Compound; Case; Method; Remark; Result
Ir(C2H4)(ads) → Ir(ads) + C2H4(ads) on Ir(111); -; RPBE//rev-vdW-DF2; this method puts whole depositions too far uphill; reaction energy (each species adsorbed separately) 1.04 eV
amorphous gallium zinc oxide with an atomic Ga:Zn ratio of 5:1; "Ga atom (neighbours O at 1.85, 1.86, 1.91 and 1.92 Å; nearest metal Ga at 3.18 Å; 2.85 Å from the defect) at an O vacancy (charge +2; the missing O was bonded to 2 Ga and 1 Zn; nearest metals Ga at 2.0 Å, Zn at 2.4 Å, Ga at 2.9 Å, Ga at 3.0 Å and Ga at 3.1 Å)"; HSE06 on r2SCAN geometries; "such values missed their lab check; a learned potential made the glass; includes a lasting rearrangement of the glass"; "quadrupole coupling C_Q of ⁷¹Ga 28.5 MHz; field-gradient asymmetry η 0.17"
a-InGaZnO4 model prepared by cooling at 270 K/ps; "Zn atom (bonded to 4 O; 2.77 Å from the defect) at interstitial H (charge +1; as a hydroxyl; nearest metals In at 2.4 Å, In at 2.6 Å, Zn at 2.8 Å, Zn at 2.8 Å and Ga at 2.8 Å)"; LAK on r2SCAN geometries; "such values missed their lab check; a learned potential made the glass"; quadrupole coupling C_Q of ⁶⁷Zn -27.5 MHz
V-substituted 2H-MoSe2 (P63/mmc, 3.12% of Mo replaced, N_V = 5.0×10²⁰ cm⁻³); layered bulk, periodic dopants (q = 0), undoped r2SCAN+rVV10 cell, w/o SOC; TASK on r2SCAN+rVV10 geometries; "the same calculation in HSE06 missed its lab check; the mass is rough, as the band is strongly mixed; the sampled k-points may miss some valleys"; "optical effective mass of the holes 1.00 m_e; unscreened plasma energy 0.834 eV"